Simulation summary

* the aqueous cleavage of the Si-N bond of SiF3-NHSiH3 (a cluster model of silicon nitride) by F⁻, 4 further explicit waters, etchant at 1 mol/L, associative path: r²SCAN-D4/SMD//B3LYP-D4 (remark: this method missed its lab check; the change with temperature is unreliable; ωB97M-V's Si-N barriers are far below those from measured etch rates) lg(k/s⁻¹) per bond from Eyring theory at 80 °C and c(etchant) = 1 mol/L 7.8
* silicon–bromine bond cleavage by HF in aqueous media on a halogen-etched silicon surface modeled as a SiH2(SiH3)–Br cluster, associative attack at 1 molar etchant, with 3 more water molecules included explicitly: LC-ωPBE-D3(BJ)/SMD//B3LYP-D4 (remark: this method missed its lab check; the change with temperature is unreliable; rough, as its top isn't a saddle) lg(k/s⁻¹) per bond from Eyring theory at 80 °C and c(etchant) = 1 mol/L 6.9
* the aqueous cleavage of the Si-O bond of Si(OH)3-OGa(OH)2(H2O) (a cluster model of a silicate of Ga) by water (helped by H3PO4), 3 further explicit waters, etchant at 1 mol/L, associative path: LC-ωPBE-D3(BJ)/SMD//B3LYP-D4 (remark: this method missed its lab check; B3LYP-D4 and ωB97M-V disagree, so the saddle may be misplaced; the metal has fewer neighbors than in many solids, so may react far more easily than its film; the metal may hold too few waters; forms with a further bridge, which can be much lower, were left out) lg(k/s⁻¹) per bond from Eyring theory at 25 °C and c(etchant) = 1 mol/L 0.1
* water-induced Si–O bond scission in aqueous SiF3-OSiH3 (a molecular model of SiO2), associative path, 1 extra explicit water, pure water: PBE0-D3(BJ)/SMD//B3LYP-D4 (remark: this method missed its lab check; the change with temperature is unreliable) log10 of the per-bond transition state theory rate in s⁻¹ at 80 °C in pure H2O 3.8, log10 of the per-bond transition state theory rate in s⁻¹ at 160 °C in pure H2O 4.0
* the aqueous cleavage of the Al-N bond of Al(NH2)2(NH3)-NHAl(NH2)2(NH3) (a cluster model of AlN) by acid hydrolysis with H3O⁺, 3 further explicit waters, etchant at 1 mol/L, hydrolysis: ωB97M-V/C-PCM//B3LYP-D4 (remark: this method missed its lab check; the change with temperature is unreliable; the metal has fewer neighbors than in many solids, so may react far more easily than its film; the metal may hold too few waters; ωB97M-V's barriers on metals are below measured ones; forms with a further bridge, which can be much lower, were left out) lg(k/s⁻¹) per bond from Eyring theory at 80 °C and c(etchant) = 1 mol/L 5.4, lg(k/s⁻¹) per bond from Eyring theory at 160 °C and c(etchant) = 1 mol/L 6.9
* the aqueous cleavage of the B-O bond of B(OH)F-OSi(OH)3 (a cluster model of borosilicate glass) by HF with H3O⁺, 3 further explicit waters, etchant at 1 mol/L, its parts already together, associative path: ωB97M-V/SMD//B3LYP-D4 (remark: this method missed its lab check; rough, as its top isn't a saddle) log10(k_Eyring/s⁻¹) per bond at 25 °C with 1 mol/L pre-associated etchant 5.3
* aqueous hydrolysis of the Si–O bond in the Al silicate model cluster SiF3-OAl(OH)2(H2O) with the assistance of H3PO4, associative attack at 1 molar etchant, with 3 more water molecules included explicitly: LC-ωPBE-D3(BJ)/SMD//B3LYP-D4 (remark: this method missed its lab check; the change with temperature is unreliable; the metal has fewer neighbors than in many solids, so may react far more easily than its film; the metal may hold too few waters; forms with a further bridge, which can be much lower, were left out) lg(k/s⁻¹) per bond from Eyring theory at 80 °C and c(etchant) = 1 mol/L 5.5, lg(k/s⁻¹) per bond from Eyring theory at 160 °C and c(etchant) = 1 mol/L 6.5
* breaking of the Si-O bond in a cluster model of SiO2, Si(OH)2F-OSi(OH)3, on reaction with HF in the aqueous phase, etchant at 1 mol/L, no additional explicit waters, associative path: LC-ωPBE-D3(BJ)/SMD//B3LYP-D4 (remark: this method missed its lab check; the change with temperature is unreliable) lg(k/s⁻¹) per bond from Eyring theory at 80 °C and c(etchant) = 1 mol/L -2.2